GaScNa2S4 (I-4, No. 82) was studied in PBEsol, where its me* equals 0.86 m_e. Within HISS, Bi2CuAgS2Te2 (C2, No. 5) is found to have a me* of 0.42 m_e. Sr6SeSTe4 (C2/m, No. 12) was studied in r²SCAN (remark: doubtful), where its me* equals 0.38 m_e. Within SOGGA11, K2TeBr4I2 (I4/m, No. 87) is found to have a me* of 1.20 m_e. Within r²SCAN, Al4PBiSb2 (P-4m2, No. 115) is found to have a me* of 0.15 m_e. Within r2SCAN+D3(BJ), Sr2BaBPO3 (P63mc, No. 186) is found to have a me* of 1.87 m_e. Within r²SCAN, GaKGeS4 (I-4, No. 82) is found to have a me* of 0.54 m_e. Within rVV10, PtSnZrS6 (Cm, No. 8) is found to have a me* of 0.97 m_e. NaGeAs (P63mc, No. 186) was studied in M11-L, where its me* equals 0.31 m_e. Within PBEsol, FeLiI4 (I-4, No. 82) (remark: doubtful) is found to have a me* of 3.07 m_e. Within TASK, AlSb2O4Br (P4/mmm, No. 123) is found to have a me* of 0.29 m_e. Within PBEsol, ordered NaAuBaTe0.5Se1.5 (P1, No. 1) is found to have a me* of 0.47 m_e. NiCoMg4O6 (C2/m, No. 12) was studied in r²SCAN (remark: doubtful), where its me* equals 8.97 m_e. CsRbThSrS4 (P2/m) was studied in PBEsol, where its me* equals 0.65 m_e. Within HISS, Ga4Al3Sb7 (R3m) is found to have a me* of 0.14 m_e. ordered Mg0.8Hg0.2S0.2Te0.8 (R3m, No. 160) was studied in HSE06, where its me* equals 0.15 m_e. Within r²SCAN, RhFeF6 (R-3, No. 148) is found to have a me* of 1.62 m_e. Within r2SCAN+D3(BJ), ordered SrTe0.25Se0.75 (Pmmm, No. 47) (remark: doubtful) is found to have a me* of 0.38 m_e. WAg2Te4 (I-42m, No. 121) was studied in rev-vdW-DF2, where its me* equals 0.60 m_e. Within r2SCAN+D3(BJ), ordered Bi2Se0.5Te2.5 (C2/m, No. 12) is found to have a me* of 0.12 m_e. LaSbO4 (I41/a) was studied in HISS, where its me* equals 0.47 m_e. In2YLaO6 (Pmn21, No. 31) was studied in vdW-DF3-opt2, where its me* equals 0.41 m_e. KIrS2 (P3m1) was studied in r²SCAN, where its me* equals 0.41 m_e. ordered In0.8Al0.2P0.8Sb0.2 (Imm2, No. 44) was studied in LDA (remark: doubtful: the gap is so narrow that the bands may be inverted), where its me* equals 0.05 m_e. Within r²SCAN, B3PAsSb (P3m1, No. 156) is found to have a me* of 0.30 m_e. Li2YScS4 (P2/m) was studied in PBEsol (remark: doubtful), where its me* equals 0.51 m_e. Within r2SCAN+rVV10, YGaTe3 (Cmc21) is found to have a me* of 0.28 m_e. KIF6 (potassium hexafluoroiodate(V)) (R-3, No. 148) was studied in LDA, where its me* equals 2.55 m_e. Within LDA, ZnCd5Te4Se2 (Cm, No. 8) is found to have a me* of 0.04 m_e. Sc2Se3 (scandium sesquiselenide) (P21/m, No. 11) was studied in r²SCAN (remark: doubtful), where its me* equals 0.81 m_e. Within r2SCAN+rVV10, LiTlHfF6 (P312) is found to have a me* of 0.93 m_e. Within mTASK, ordered Sr0.5Ca0.5O2 (P2/c, No. 13) is found to have a me* of 1.48 m_e.